First-principles data

the gas-phase dissociative ionization e⁻ + GeMe3(SiCl3) → GeMe3 + SiCl3⁺ + 2 e⁻; PBE0-D3(BJ)//ωB97X-D3(BJ) (remark: not checked against measurements); thermochemical threshold energy at 0 K: 11.23 eV
the gas-phase dissociative ionization e⁻ + SbCl2(NMe2) → SbCl2⁺ + NMe2 + 2 e⁻; CCSD(T)//ωB97X-D3(BJ) (remark: not checked against measurements); thermochemical threshold energy at 0 K: 10.76 eV
the gas-phase dissociative ionization e⁻ + Rh(Me-amd)(CO) → Rh(CO)⁺ + Me-amd + 2 e⁻, Me-amd: N,N'-dimethylacetamidinato; B2GP-PLYP-D3(BJ)//ωB97X-D3(BJ) (remark: not checked against measurements); thermochemical threshold energy at 0 K: 11.34 eV
gas-phase dissociative electron attachment e⁻ + SiEtF2 → SiEtF⁻ + F; ωB97M-V//ωB97X-D3(BJ) (remark: not checked against measurements); thermochemical threshold energy at 0 K: 4.70 eV
the gas-phase dissociative electron attachment e⁻ + RuF3Cl → RuF2Cl + F⁻; CCSD(T)//ωB97X-D3(BJ) (remark: not checked against measurements; some of this molecule's thresholds have a large triples correction; a ground state's spin is unsure); thermochemical threshold energy at 0 K: -0.18 eV
dissociative electron attachment to gas-phase Ir(NH2)3 producing Ir(NH2)2⁻ and NH2; CCSD(T)//ωB97X-D3(BJ) (remark: not checked against measurements; spin-contaminated); thermochemical threshold energy at 0 K: 2.07 eV
gas-phase dissociative electron attachment e⁻ + GaMe2(NSi2H6) → GaMe2 + NSi2H6⁻; B2GP-PLYP-D3(BJ)//ωB97X-D3(BJ) (remark: not checked against measurements); thermochemical threshold energy at 0 K: 1.48 eV
gas-phase dissociative ionization e⁻ + Si(NH2)(NMe2) → Si(NMe2) + NH2⁺ + 2 e⁻; ωB97M-V//ωB97X-D3(BJ) (remark: not checked against measurements); thermochemical threshold energy at 0 K: 15.39 eV
CF3CH2⁻ + H dissociation channel of electron attachment to an isolated CH3CF3 molecule, parent molecule: 1,1,1-trifluoroethane; r²SCAN-D4//ωB97X-D3(BJ) (remark: not checked against measurements); thermochemical threshold energy at 0 K: 2.97 eV
gas-phase dissociative ionization e⁻ + InH2(tBu) → InH2 + tBu⁺ + 2 e⁻; ωB97M-V//ωB97X-D3(BJ) (remark: not checked against measurements); thermochemical threshold energy at 0 K: 8.82 eV
dissociative ionization of gaseous PO2I into POI + O⁺ + 2 e⁻ by electron impact; r²SCAN-D4//ωB97X-D3(BJ) (remark: not checked against measurements); thermochemical threshold energy at 0 K: 18.83 eV
reaction SeO2(OH)2(g) + e⁻ → SeO2(OH)(g) + OH⁻(g); CCSD(T)//ωB97X-D3(BJ) (remark: not checked against measurements); thermochemical threshold energy at 0 K: 1.16 eV
gas-phase dissociative ionization e⁻ + Ga(NMe2) → Ga⁺ + NMe2 + 2 e⁻; r²SCAN-D4//ωB97X-D3(BJ) (remark: not checked against measurements); thermochemical threshold energy at 0 K: 9.14 eV
the gas-phase dissociative ionization e⁻ + ZrFCl → ZrCl + F⁺ + 2 e⁻; PBE0-D3(BJ)//ωB97X-D3(BJ) (remark: not checked against measurements; a ground state's spin is unsure); thermochemical threshold energy at 0 K: 24.08 eV
the gas-phase dissociative ionization e⁻ + AlMe2(SiMe3) → AlMe(SiMe3) + CH3⁺ + 2 e⁻; r²SCAN-D4//ωB97X-D3(BJ) (remark: not checked against measurements); thermochemical threshold energy at 0 K: 13.29 eV
e + SnBr2I → I + SnBr2+ + 2e (dissociative ionization, gas phase); r²SCAN-D4//ωB97X-D3(BJ) (remark: not checked against measurements); thermochemical threshold energy at 0 K: 10.39 eV
gas-phase ion-pair formation e⁻ + TiF4(PMe3) → TiF3(PMe3)⁺ + F⁻ + e⁻; B2GP-PLYP-D3(BJ)//ωB97X-D3(BJ) (remark: not checked against measurements); thermochemical threshold energy at 0 K: 8.46 eV
the gas-phase dissociative ionization e⁻ + AlCl2(StBu) → AlCl2 + StBu⁺ (rearranged) + 2 e⁻; ωB97M-V//ωB97X-D3(BJ) (remark: not checked against measurements); thermochemical threshold energy at 0 K: 10.20 eV
gas-phase dissociative electron attachment e⁻ + BCl(NMe2) → B(NMe2) + Cl⁻; B2GP-PLYP-D3(BJ)//ωB97X-D3(BJ) (remark: not checked against measurements); thermochemical threshold energy at 0 K: 0.28 eV
gas-phase dissociative electron attachment e⁻ + AlMe3(C2H4) → AlMe2(C2H4)⁻ + CH3; r²SCAN-D4//ωB97X-D3(BJ) (remark: not checked against measurements); thermochemical threshold energy at 0 K: 1.20 eV
gas-phase dissociative ionization e⁻ + Ru(acac)2(CO)2 → Ru(acac)2(CO) + CO⁺ + 2 e⁻, acac: acetylacetonato; ωB97M-V//ωB97X-D3(BJ) (remark: not checked against measurements); thermochemical threshold energy at 0 K: 15.81 eV
gas-phase dissociative ionization e⁻ + Ir(chd) → Ir⁺ + chd + 2 e⁻, chd: 1,3-cyclohexadiene; PBE0-D3(BJ)//ωB97X-D3(BJ) (remark: not checked against measurements; includes a large, rough spin-orbit shift; a ground state's spin is unsure); thermochemical threshold energy at 0 K: 11.22 eV
dissociative electron attachment to gas-phase NiPr producing CH3CHN⁻ and CH3, parent molecule: isopropylnitrene; CCSD(T)//ωB97X-D3(BJ) (remark: not checked against measurements); thermochemical threshold energy at 0 K: 0.19 eV
gas-phase dissociative electron attachment e⁻ + CF3OCF=CF2 → CF2CFO⁻ + CF3, parent molecule: perfluoro(methyl vinyl ether); PBE0-D3(BJ)//ωB97X-D3(BJ) (remark: not checked against measurements); thermochemical threshold energy at 0 K: 0.26 eV